Calculations on the tetragonal Fe3Co2 (110) surface in P4/mmm, No. 123 (5.9 Å thick) with PBEsol yield a surface energy of 2.75 J/m². With PET-OMat-S (machine-learned potential), we obtain for the tetragonal Zr2Co2Sn (100) surface in P4/mbm, No. 127 (7.1 Å thick) a surface energy of 1.49 J/m². Calculations on the tetragonal RuPt (110) surface in P4/nmm, No. 129 (5.7 Å thick) with MACE-MPA-0 (machine-learned potential) yield a surface energy of 2.52 J/m². Calculations on the trigonal Hf6CN2 (11-20) surface in P-31m, No. 162 (11.1 Å thick) with HISS (remark: doubtful: it includes the strain energy of another functional's geometry) yield a surface energy of 2.77 J/m². With PBEsol, we obtain for the (10-10) surface of Mg3Pd2Ag3 in P-62m (6.3 Å film) a surface energy of 1.34 J/m². Calculations on the monoclinic Eu2CN2Cl2 (100) surface in C2/m, No. 12 (4.7 Å thick) with HSE12 (remark: doubtful: it includes the strain energy of another functional's geometry) yield a surface energy of 0.64 J/m². With r²SCAN, we obtain for the (110) surface of Mn2Fe2PdNi3 in P4/mmm (5.6 Å film) a surface energy of 1.99 J/m². With PBEsol, we obtain for the tetragonal Ru3GeSi2 (110) surface in P4/mmm, No. 123 (4.2 Å thick) a surface energy of 1.96 J/m². With r2SCAN-L, we obtain for the monoclinic Au3O4 (010) surface in P2_1/c, No. 14 (13.6 Å thick) (remark: doubtful: it includes the strain energy of another functional's geometry) a surface energy of 0.85 J/m². With MACE-MPA-0 (machine-learned potential), we obtain for the orthorhombic Ca2Pt2Ge (100) surface in Fdd2, No. 43 (9.7 Å thick) a surface energy of 0.99 J/m². Calculations on the (110) surface of SrMoF6 in I4/m (4.3 Å film) with r²SCAN (remark: doubtful: it includes the strain energy of another functional's geometry) yield a surface energy of 0.27 J/m². With r2SCAN+D3(BJ)-ATM+SOC, we obtain for the tetragonal TaCu5 (110) surface in P4/mmm, No. 123 (3.8 Å thick) (remark: doubtful: it includes the strain energy of another functional's geometry) a surface energy of 2.19 J/m². Calculations on the (11-20) surface of YSc2N in R-3m (4.9 Å film) with r2SCAN+D3(BJ)+SOC (remark: doubtful: it includes the strain energy of another functional's geometry) yield a surface energy of 1.54 J/m². Calculations on the monoclinic CdZn2Se3 (010) surface in Cc, No. 9 (12.3 Å thick) with HSE06 yield a surface energy of 0.34 J/m². Calculations on the rhombohedral B4PAs2Sb (11-20) surface in R3m, No. 160 (5.1 Å thick) with HISS+SOC (remark: doubtful: it includes the strain energy of another functional's geometry) yield a surface energy of 1.61 J/m². Calculations on the (010) surface of Ba2Ag2Sn in C2/c (9.4 Å film) with r2SCAN+D3(BJ) (remark: doubtful: it includes the strain energy of another functional's geometry) yield a surface energy of 0.84 J/m².